Simulation summary

[DFT-r2SCAN] zinc-blende ZnS, B_i center: Bader charge of the B atom in charge state +3 = 1.75 e, Bader charge of the B atom in charge state +1 = 0.82 e, Bader charge of the B atom in charge state 0 = 0.43 e, Bader charge of the B atom in charge state -1 = 0.26 e